Computed values

GaRh6Sc5 (001) in Immm, t_film = 6.7 Å by GAM -> D(E) averaged from about 0.2 eV below to about 0.2 eV above E_F 0.646 states/eV per atom
Pt2Pd4Ge3 in Amm2 by r2SCAN -> heat of formation -0.51 eV/atom
Al3Ta2 (100) in Fdd2, t_film = 9.1 Å by r2SCAN+SOC -> D(E) averaged from about 0.2 eV below to about 0.2 eV above E_F 0.361 states/eV per atom
Al3B2P4As in Cm, In-for-Al substitution (next to 1 As and 3 P), substituted fraction x = 1/21 by B3LYP -> computed largest E_g near the Fermi energy 1.997 eV, computed energy separation between the highest filled and lowest empty states 1.997 eV